Calculated properties

With PBEsol, we obtain for Si₆Ge₅C (#1) a mean distance from C to its 4 nearest neighbours of 2.001 Å.

With r²SCAN, we obtain for M-carbon (C) a mean distance from C to its 4 nearest neighbours of 1.548 Å.